DFT results

Crystal	Theory	Remark	Formation energy relative to Ir(s), CH₄(g), H₂O(g) and H₂(g) [eV]
Ir(CH₃C(O)CHC(CH₂)O)(C₂H₄)₂ adsorbed on a (100)-oriented iridium substrate	rev-vdW-DF2	this method missed its lab check; a bond is so stretched that an adsorbate may be little more than its pieces	6.71